{"formula": "AcHg6", "sg": "P4/mmm", "case": "(102) surface", "xc": "r²SCAN", "remark": "perhaps lowered by a distortion", "surface formation energy [J m-2]": 0.50}
{"formula": "Cd2ZnS3", "sg": "Imm2", "xc": "AMSET without the carriers' screening of phonons (r2SCAN's bands fitted to HSE06's, with spin-orbit coupling)", "fraction of electron scattering due to polar phonons in the pure crystal at 600 K [%]": 95, "AMSET n-type PF_best/PF_worst at 600 K and the optimal doping for the best axis": 1.0, "maximum n-type power factor along the best axis at 600 K (AMSET) [μW/(cm K²)]": 3.5, "AMSET n-type conductivity at 600 K for n = 10¹⁹ cm⁻³ [S/cm]": 98, "AMSET-calculated mobility at 600 K for an electron concentration of 10¹⁹ cm⁻³ [cm²/(V s)]": 61}
{"formula": "Th3N4", "sg": "R-3m, no. 166", "xc": "r2SCAN+rVV10", "LTC in the direction of easiest heat flow at room temperature from the phonon Boltzmann equation at the r2SCAN level [W/mK]": 6.92}
{"formula": "Gd3CuO6", "sg": "P-1", "case": "(2-11) surface", "xc": "r²SCAN", "surface formation energy [J m-2]": 0.90}
{"formula": "Hg3BeSe4", "sg": "I-42m, no. 121", "xc": "HSE06 with independent particles, at long wavelengths", "static-limit birefringence Δn(0) at the HSE06 independent-particle level": 0.045, "n(0) (HSE06, IPA)": 2.79}
{"formula": "CdBe2Se3(132) slab", "sg": "Fdd2, no. 43", "xc": "r2SCAN+rVV10", "surface formation energy [J m-2]": 0.56}
{"formula": "ScTi2Al5(116) slab", "sg": "I4/mmm, no. 139", "xc": "r²SCAN", "work function [eV]": 4.07}
{"formula": "Sr2MgP2", "sg": "Cmc2_1, no. 36", "xc": "HSEsol", "magnetic moment per atom [μB per atom]": 0.00}
{"formula": "I-Cu2WS4", "xc": "a thermal average over PBEsol's bands (fitted to HSE06's, with spin-orbit coupling)", "m*_cond (electrons, HSE06 bands) [m₀]": 1.896}
{"formula": "PaSc3Ru3", "sg": "R3m", "case": "gap: HSE06", "xc": "r2SCAN, with independent particles", "thickness needed to block 193 nm light to OD 3 [nm]": 44, "film refractive index at 193 nm": 1.33, "imaginary part of the film's refractive index at 193 nm": 2.49}
{"formula": "UO2F2", "sg": "R-3m", "xc": "HSE06+D3", "calculated Eg [eV]": 5.11}
{"formula": "ScZrOs2", "sg": "Fm-3m", "xc": "r²SCAN", "width of the transparency window above the lowest plasmon [eV]": 0.00, "hyperbolic bandwidth [eV]": 0.00, "chroma C*": 6, "lightness L*": 78, "a* (+ red, − green)": -5, "b* component in CIE L*a*b* color space": 2}
{"formula": "TiV2C3", "sg": "P-3m1, no. 164", "xc": "PBEsol", "phonon-limited electrical resistivity at room temperature in the lowest-resistivity direction [μΩ·cm]": 36.91, "ρ_max/ρ_min over crystal directions": 1.02, "phonon-limited electrical resistivity at 77 K from the Ziman formula [μΩ·cm]": 2.54, "phonon-limited TCR at room temperature [% per K]": 0.449, "Drude relaxation time at room temperature [fs]": 6.6, "ħω_p (PBEsol) [eV]": 4.47}
{"formula": "monoclinic Lu2O3", "sg": "C2/m, no. 12", "xc": "Boltzmann equation in r2SCAN", "proportion of κL due to wave-like phonon tunnelling at room temperature (Boltzmann equation, r2SCAN) [%]": 9.06, "anisotropy factor κ_lat(max)/κ_lat(min) at room temperature from the BTE with the r2SCAN meta-GGA": 1.42, "minimum over directions of the lattice thermal conductivity κl at room temperature from r2SCAN Boltzmann transport [W/mK]": 4.31, "mean ratio of phonon line width to phonon frequency at room temperature (DFT-BTE, r2SCAN) [%]": 2.96, "average lattice thermal conductivity at room temperature (r2SCAN) [W/mK]": 4.99, "observed": "Lu2O3 (Ia-3): thermal conductivity = 12.2 W/(m K) (undoped)"}
{"formula": "YTaGe", "sg": "P4/nmm, no. 129", "xc": "r²SCAN", "E_form [eV per atom]": -0.70}
{"formula": "La2Ir4ZnGe3", "sg": "P-4m2, no. 115", "xc": "r2SCAN, harmonic", "highest phonon frequency calculated with r2SCAN [cm-1]": 267, "minimum r2SCAN phonon frequency at cell-doubling zone-boundary points (negative if imaginary) [cm-1]": 15, "ratio of upper to lower edge energy of the lowest-energy phonon gap with the r2SCAN meta-GGA (taken as 1 if gapless)": 1.17, "square root of the one-axis MSD of germanium atoms at 0 K calculated with the r²SCAN functional [Å]": 0.0391, "mean vibration frequency of germanium atoms with the r²SCAN meta-GGA [cm-1]": 192, "r²SCAN average force constant of germanium [N/m]": 171}
{"formula": "BiMg2O2(AsO4)", "sg": "Cmcm, no. 63", "xc": "HSE06", "calculated Eg [eV]": 4.86}
{"formula": "Ba3Te2O9", "sg": "P6_3/mmc, no. 194", "case": "element: O, hole: whole", "xc": "r2SCAN, with a whole hole", "first-inflection energy of the oxygen K absorption edge with a full 1s core hole [eV]": 530.6, "position of the first O K-edge XANES peak (full core hole) [eV]": 531.2, "absorption cross-section at the first O K-edge peak with a full core hole [Mb]": 1.016, "energy of the strongest O K-edge peak (full core hole) [eV]": 535.4}
{"formula": "PrZn2Ga2(110) slab", "sg": "I4/mmm, no. 139", "xc": "r²SCAN", "work function [eV]": 3.86}
{"formula": "La2TeS2", "sg": "P-3m1, no. 164", "xc": "Boltzmann equation in r2SCAN", "proportion of κL due to wave-like phonon tunnelling at room temperature (Boltzmann equation, r2SCAN) [%]": 1.52, "ratio of the largest to the smallest principal lattice thermal conductivity at room temperature calculated with r2SCAN": 1.1, "r2SCAN phonon thermal conductivity κph in the direction of poorest heat conduction at room temperature [W/mK]": 4.07, "mode-averaged phonon linewidth normalized by frequency at room temperature with the r2SCAN meta-GGA [%]": 1.4, "direction-averaged lattice contribution to the thermal conductivity at room temperature from Boltzmann transport theory at the r2SCAN level [W/mK]": 4.20}
{"formula": "La3Cu3Bi4", "sg": "I-43d, no. 220", "xc": "phonons at Γ and the response to a field (r2SCAN)", "low-frequency dielectric constant used as input to AMSET": 31.3, "effective polar phonon frequency in energy units [meV]": 14}
{"formula": "LaZn2PN4", "sg": "I-42m, no. 121", "xc": "rev-vdW-DF2", "atomic volume [Å³/atom]": 12.0}
{"formula": "GdIn3", "sg": "Pm-3m, no. 221", "xc": "r²SCAN", "shear modulus [GPa]": 31, "Young's modulus [GPa]": 80}
{"formula": "Ti5Re4Al", "sg": "P4/mmm, no. 123", "xc": "r2SCAN, from the Fermi surface", "mean free-carrier plasma frequency ωpl [eV]": 4.81}